DFT results

formula  space group  case  theory  remark  result
diffusion of the interstitial N along the coincidence interface of RhAl(110) with O-terminated α-quartz SiO2(0001)  -  10:6 lattice match, 0° rotation, strains of 0.9% and -1.1% in SiO2  PBEsol  the same calculation in r2SCAN missed its lab check; an idealized interface; metastable, as the host can rebuild around the defect  [001] migration barrier 2.39 eV; [1-10] migration barrier 2.28 eV; minimum migration barrier over directions, relative to the bulk value 2.16 eV; migration barrier in the easiest direction minus the bulk's, plus the segregation energy -1.10 eV
Mo2C  Pbcn  Mg migration by the vacancy mechanism, on Mo's site, paired with a vacancy of Mo, axes a < c < b  r²SCAN  not checked against measurements; activation energies built on it missed their lab check  barrier to migration parallel to the (010) plane 2.79 eV; upper bound on the 3D migration barrier 2.95 eV; peak energy of the highest impurity–vacancy exchange step, measured from the most strongly bound impurity–vacancy pair 1.04 eV
hexagonal NbSi2  P6222  vanadium diffusion via vacancies, on the Nb sublattice, in a pair with one Nb vacancy  r²SCAN  not checked against measurements; an upper bound; activation energies built on it missed their lab check  migration barrier Em (∥ [001]) 4.98 eV; upper bound on the 3D migration barrier 5.11 eV; peak energy of the highest impurity–vacancy exchange step, measured from the most strongly bound impurity–vacancy pair 4.31 eV
boundary diffusion of the substitutional-Cu/Ru-site-vacancy pair along the Σ3 (112) symmetric tilt boundary with [1-10] tilt axis in CsCl-type RuAl  -  -  r²SCAN  not checked against measurements  [1-10] migration barrier 2.36 eV
cubic HfC  Fm-3m  Cd diffusion via vacancies, on the Hf sublattice, in a pair with one Hf vacancy  PBEsol on r²SCAN geometries  not checked against measurements; a lower resting form isn't counted; a lower path may be missing; activation energies built on it missed their lab check  3D migration barrier 3.88 eV; peak energy of the highest impurity–vacancy exchange step, measured from the most strongly bound impurity–vacancy pair 3.49 eV
quartz-type GeO2  -  Hf interstitial migration, path: the lowest for long-range travel along one line, charge +4  r²SCAN  not checked against measurements  E_mig 1.06 eV
cubic ScAl  Pm-3m  Si diffusion via vacancies, on the Al sublattice, in a pair with one Al vacancy  PBEsol on r²SCAN geometries  not checked against measurements; the whole cell distorts, so it may depend on the cell's size; an upper bound; activation energies built on it missed their lab check  3D migration barrier 2.66 eV; peak energy of the highest impurity–vacancy exchange step, measured from the most strongly bound impurity–vacancy pair 2.31 eV
diffusion of the O vacancy along the Σ3 (112)[1-10] symmetric tilt grain boundary in rock-salt MgO  -  charge state 0  r²SCAN  this method missed its lab check  [1-10] migration barrier 2.78 eV; [11-1] migration barrier 2.78 eV
cubic NiAl  Pm-3m  Sn diffusion via vacancies, from substitutional Sn on the Ni sublattice plus an Ni vacancy, the most stable pair having Sn on an Al site  r²SCAN  not checked against measurements; an upper bound; activation energies built on it missed their lab check  3D migration barrier 2.69 eV; peak energy of the highest impurity–vacancy exchange step, measured from the most strongly bound impurity–vacancy pair 1.49 eV
cubic TiN  Fm-3m  Cd diffusion via vacancies, on the N sublattice, in a pair with one N vacancy  RPBE on r²SCAN geometries  not checked against measurements; activation energies built on it missed their lab check  3D migration barrier 2.96 eV; peak energy of the highest impurity–vacancy exchange step, measured from the most strongly bound impurity–vacancy pair 1.57 eV
orthorhombic IrSi  Pnma  Rh diffusion via vacancies, Ir-substitutional, in a pair with V_Ir, axes chosen so that c > a > b  PBEsol on r²SCAN geometries  not checked against measurements; an upper bound; activation energies built on it missed their lab check  migration barrier Em (∥ [010]) 2.92 eV; upper bound on the 3D migration barrier 3.11 eV; peak energy of the highest impurity–vacancy exchange step, measured from the most strongly bound impurity–vacancy pair 2.75 eV
hexagonal TaN  P-6m2  Cr interstitial migration  optB86b-vdW on r²SCAN geometries  not checked against measurements  barrier to migration parallel to the (001) plane 3.29 eV; upper bound on the 3D migration barrier 3.77 eV; solution energy at the highest saddle point, relative to bulk Cr 11.74 eV
hexagonal V2AlC  P63/mmc  Ge diffusion via vacancies, on the Al sublattice, in a pair with one Al vacancy  optB86b-vdW on r²SCAN geometries  not checked against measurements; activation energies built on it missed their lab check  barrier to migration parallel to the (001) plane 0.80 eV; peak energy of the highest impurity–vacancy exchange step, measured from the most strongly bound impurity–vacancy pair 0.57 eV
TiSi2  Cmcm  Li migration by the vacancy mechanism, on Si's site, paired with a vacancy of Si, axes a < c < b  RPBE on r²SCAN geometries  not checked against measurements; activation energies built on it missed their lab check  migration barrier Em (∥ [100]) 0.69 eV; upper bound on the migration barrier within the (010) plane 0.71 eV; upper bound on the 3D migration barrier 1.76 eV; peak energy of the highest impurity–vacancy exchange step, measured from the most strongly bound impurity–vacancy pair 0.28 eV
diffusion of the interstitial C along the coincidence interface of tetragonal MoSi2(110) with Ta-terminated WC-type TaN(0001)  -  4:9 lattice match, 0.1° rotation, strains of 2.8% and 2.5% in TaN  PBEsol  the same calculation in r2SCAN missed its lab check; an idealized interface  [-111] migration barrier 1.91 eV; Em in the plane, perpendicular to [-111] 2.10 eV; minimum migration barrier over directions, relative to the bulk value 1.51 eV; migration barrier in the easiest direction minus the bulk's, plus the segregation energy -2.43 eV
hexagonal Ti3SiC2  P63/mmc  Ga interstitial migration  optB86b-vdW on r²SCAN geometries  not checked against measurements  barrier to migration parallel to the (001) plane 0.25 eV; upper bound on the 3D migration barrier 8.47 eV; solution energy at the highest saddle point, relative to bulk Ga 1.51 eV
rhombohedral perovskite LaAlO3  -  diffusion of O-site F via O vacancies, path: the lowest for long-range travel, charge +3  PBEsol  the pair may not be bound; an unconfirmed saddle; not checked against measurements  E_mig 0.73 eV
cubic ZrC  Fm-3m  Ir diffusion via vacancies, on the Zr sublattice, in a pair with one Zr vacancy  PBEsol on r²SCAN geometries  not checked against measurements; a lower path may be missing; activation energies built on it missed their lab check  3D migration barrier 5.91 eV; peak energy of the highest impurity–vacancy exchange step, measured from the most strongly bound impurity–vacancy pair 5.76 eV
NbC  Fm-3m  Na migration by the vacancy mechanism, on Nb's site, paired with a vacancy of Nb  optB86b-vdW on r²SCAN geometries  not checked against measurements; an upper bound; activation energies built on it missed their lab check  3D migration barrier 4.49 eV; peak energy of the highest impurity–vacancy exchange step, measured from the most strongly bound impurity–vacancy pair 2.77 eV
zinc-blende InP  -  Pd interstitial migration, path: the lowest for long-range travel, charge 0  PBEsol  -  E_mig 0.59 eV
cubic Ta  Im-3m  diffusion of Ta-site Ti via Ta vacancies, path: the lowest for long-range travel  RPBE  -  E_mig 0.75 eV
Os  P63/mmc  Ta migration by the vacancy mechanism, on Os's site, paired with a vacancy of Os  optB86b-vdW on r²SCAN geometries  not checked against measurements  barrier to migration parallel to the (001) plane 3.08 eV; upper bound on the 3D migration barrier 3.20 eV; peak energy of the highest impurity–vacancy exchange step, measured from the most strongly bound impurity–vacancy pair 2.21 eV; vacancy–solute binding energy, positive for attraction 0.14 eV
diffusion of the interstitial B along the Σ11 (113)[1-10] symmetric tilt grain boundary in L12 Al3Sc  -  -  RPBE  not checked against measurements  [1-10] migration barrier 1.47 eV; [33-2] migration barrier 2.17 eV; minimum migration barrier over directions, relative to the bulk value -0.10 eV; migration barrier in the easiest direction minus the bulk's, plus the segregation energy -1.39 eV
cubic TaC  Fm-3m  Ir interstitial migration  RPBE on r²SCAN geometries  not checked against measurements  3D migration barrier 1.85 eV; solution energy at the highest saddle point, relative to bulk Ir 10.72 eV; true interstitial energy above the ground-state configuration on a host lattice site 0.35 eV; diffusion barrier between interstitial sites, excluding paths that rest on a host atom's site 1.50 eV